Crystal; Symmetry; Case; Method; Result
nickel disilicide; Fm-3m; randomly distributed W_Ni substitutional defects, 5.8 per 100 lattice sites, or 17% of the Ni sites; DFT-PBEsol; "shortest distance from W to the nearest W 3.21 Å; shortest distance from W to the nearest Ni 3.12 Å; shortest distance from W to the nearest Si 2.39 Å; shortest distance from Ni to the nearest Ni 3.49 Å; shortest distance from Ni to the nearest Si 2.16 Å; shortest distance from Si to the nearest Si 2.31 Å"
titanium mononitride; Fm-3m; randomly distributed W_Ti substitutional defects, 2.9 per 100 lattice sites, or 6% of the Ti sites; DFT-PBEsol; "shortest distance from W to the nearest W 2.73 Å; shortest distance from W to the nearest Ti 2.87 Å; shortest distance from W to the nearest N 2.10 Å; shortest distance from Ti to the nearest Ti 2.91 Å; shortest distance from Ti to the nearest N 2.05 Å; shortest distance from N to the nearest N 2.87 Å"